{"compound": "W2CrTe4Se2", "space_group": "P3m1", "method": "r2SCAN", "net magnetization [μB per atom]": 0.2}
{"compound": "FePtF6", "space_group": "P-31c", "method": "HSE06", "net magnetization [μB per atom]": 0.5}
{"compound": "Sc4CoAg3", "space_group": "P4/mmm", "system": "+1.2% strain applied along the [001] axis", "method": "r2SCAN", "net magnetization [μB per atom]": 0.1}
{"compound": "FeNi5", "space_group": "P4/mmm", "system": "(001) biaxial strain, ε = +1%", "method": "EV93", "net magnetization [μB per atom]": 1.0}
{"compound": "VSnTiS6", "space_group": "Cm", "method": "vdW-DF-cx", "net magnetization [μB per atom]": 0.1}
{"compound": "CrCo7", "space_group": "P4/mmm", "system": "(001) biaxial strain, ε = -1.5%", "method": "PBEsol", "remark": "doubtful", "net magnetization [μB per atom]": 0.9}
{"compound": "Ba2SrIrO6", "space_group": "Fm-3m", "method": "vdW-DF-cx", "net magnetization [μB per atom]": 0.3}
{"compound": "ErAsO4", "space_group": "I41/a", "method": "PBEsol", "net magnetization [μB per atom]": 0.5}
{"compound": "FeGeAl", "space_group": "I4mm", "method": "LDA", "net magnetization [μB per atom]": 0.3}
{"compound": "LiNi2", "space_group": "Imma", "method": "r²SCAN+rVV10", "net magnetization [μB per atom]": 0.3}
{"compound": "RuFe3Zn4", "space_group": "P4/mmm", "method": "LDA", "net magnetization [μB per atom]": 0.9}
{"compound": "CoIr2Ge4", "space_group": "C2/m", "method": "AM05", "net magnetization [μB per atom]": 0.1}
{"compound": "InMn2Rh3", "space_group": "P4/mmm", "system": "+1.6% uniaxial strain along [001], other dimensions held", "method": "BLYP", "net magnetization [μB per atom]": 1.4}
{"compound": "Nb2WReS8", "space_group": "Pmm2", "system": "cell parameters taken from Nb2WReSe8", "method": "LDA", "net magnetization [μB per atom]": 0.0}
{"compound": "CrMo4Ni", "space_group": "P3m1", "method": "PBEsol", "net magnetization [μB per atom]": 0.0}
{"compound": "BaSrTiRuO6", "space_group": "F-43m", "system": "+3% strain applied along the [111] axis", "method": "PBEsol", "net magnetization [μB per atom]": 0.2}